Computed values

| Crystal | Case | Method | Remark | Result |
|---|---|---|---|---|
| reduced-density amorphous InGaZnO4 (ρ = 5.24 g cm⁻³) | Ga atom (neighbours O at 1.78, 1.84, 1.87 and 1.90 Å; nearest metal In at 2.98 Å; 2.31 Å from the defect) at interstitial H (charge +1; as a hydroxyl; nearest metals Ga at 2.3 Å, Zn at 2.6 Å, Zn at 2.8 Å, Ga at 3.3 Å and In at 3.5 Å) | r2SCAN meta-GGA | not checked against measurements; a learned potential made the glass; without the cell's charged background, about 0.2 eV higher per unit of positive charge; with the core hole its sign may differ | initial-state Ga 1s binding energy relative to the average for gallium in the defect-free film 0.36 eV; ΔEB(Ga 1s, initial state) with respect to the same site in the defect-free cell 0.54 eV |
| α-cristobalite SiO2(101) with 4.9 single silanols per nm² | reaction Hf-O-H* + ZnEt2 → Hf-O-ZnEt* + C2H6 (next cycle's ligand exchange; following O-H* + HfCl4 → O-HfCl3* + HCl and then O-HfCl3* + H2O → O-HfCl2(OH)* + HCl and then O-HfCl2(OH)* + H2O → O-HfCl(OH)2* + HCl and then O-HfCl(OH)2* + H2O → O-Hf(OH)3* + HCl; the grafted Hf is bonded to one O and one OH of the surface), 1.63 nm² cell | r²SCAN+rVV10 | this method missed its lab check on barriers | activation barrier from the adsorbed state 0.78 eV; relative energy of the transition state (zero = separated reactants) -0.01 eV; reverse activation energy from the adsorbed products 1.63 eV; overall reaction barrier, maximum energy rise from any state to a subsequent state, including product desorption 0.78 eV |